First-principles data

According to HSE06, RbNbO3 in No. 227 has a theoretical min. direct gap of 4.78 eV.

At the HSE06 level, K3CuSb2 in No. 4 shows a theoretical min. direct gap of 1.34 eV and a theoretical band gap in the presence of spin-orbit coupling of 1.28 eV.

At the r²SCAN+U level, Ni2Al2O5 in No. 51 shows a theoretical min. direct gap of 3.52 eV.

According to HSE06, Li3MnSiO4(O2) in No. 11 has a theoretical min. direct gap of 2.51 eV, a mass density of 3.16 g/cm³ and a decomposition energy (negative if stable) of 207 meV atom⁻¹.

At the HSE06 level, Ba2V3(BF4)F18 in No. 146 shows a theoretical min. direct gap of 4.56 eV, a mass density of 1.67 g/cm³ and a decomposition energy (negative if stable) of 46 meV atom⁻¹.

According to HSE06, C5N in No. 167 has a theoretical min. direct gap of 1.63 eV.

At the HSE06 level, BeNiAlO4 in P21/c shows a theoretical min. direct gap of 2.47 eV, a mass density of 4.52 g/cm³ and a decomposition energy (negative if stable) of 71 meV atom⁻¹.

According to r²SCAN+rVV10, Sn2IrO6 in No. 136 has a theoretical min. direct gap of 0.39 eV.

At the r2SCAN level, MnGaSi in I4mm shows a theoretical min. direct gap of 0.95 eV.

At the HSE06+D3 level, BaMg2SbAs in No. 62 shows a theoretical min. direct gap of 1.26 eV, a mass density of 4.71 g/cm³ and a decomposition energy (negative if stable) of 8 meV atom⁻¹.

At the HSE06 level, GeTc2O6 in No. 60 shows a theoretical min. direct gap of 2.68 eV, a mass density of 6.57 g/cm³ and a decomposition energy (negative if stable) of 40 meV atom⁻¹.

At the r²SCAN+rVV10 level, MgMo2Se7 in P21 shows a theoretical min. direct gap of 1.21 eV.

At the r²SCAN+U level, PbNiO3 in No. 148 shows a theoretical min. direct gap of 0.34 eV.

At the HSE06 level, AlO(NO3) in No. 176 shows a theoretical min. direct gap of 5.40 eV.

According to r²SCAN+rVV10, In2HfGeTe6 in No. 143 has a theoretical min. direct gap of 0.67 eV.

At the r²SCAN+U+rVV10 level, CuFeSc2O5 in No. 187 shows a theoretical min. direct gap of 1.46 eV.